DFT results

bare rutile GeO2(110), etch step *Ge + *OH + HCl(g) → *Ge-Cl + H2O(g) (HCl turning OH into H2O; once the site has reacted with 1 HCl), 1.07 nm² cell
functional: r2SCAN+rVV10
remark: sensitive to the slab's thickness
Ge-Cl distance at the transition state (a bond that the reaction forms): 2.47 Å
O-H distance at the transition state (a bond that the reaction forms): 1.33 Å
scissile Cl–H bond length in the transition structure: 1.49 Å
transition-state O-Ge bond length, shorter of the two bonds broken: 2.05 Å
transition-state O-Ge bond length, longer of the two bonds broken: 2.06 Å
ν_imag(TS) (lower bound): 431 cm^-1